Calculated properties

[r²SCAN] ZnO (P63mc) with Br on 1.39% of the O sites (5.9×10²⁰ cm⁻³), periodic array of neutral dopants, at the undoped r2SCAN lattice, no spin-orbit coupling (remark: the same calculation in HSE06 missed its lab check): c-axis optical effective mass of the undoped host at the same electron density in the rigid-band approximation = 0.385 m_0, m_opt,⊥c (undoped host, RBA, matched electron concentration) = 0.401 m_0
[r2SCAN on r2SCAN+rVV10 geometries] 2H-MoS2 (P63/mmc) substitutionally doped with nitrogen to 7.7×10²⁰ cm⁻³ (2.08% of the sulfur sites), bulk layered host at its undoped r2SCAN+rVV10 lattice constants, regularly spaced neutral dopants, without spin-orbit effects (remark: the same calculation in HSE06 missed its lab check): c-axis optical mass m*_opt (undoped host, rigid bands, same hole concentration) = 1.07 m_0, optical (conductivity) effective mass of holes normal to the c axis (undoped host, RBA, same carrier density) = 0.781 m_0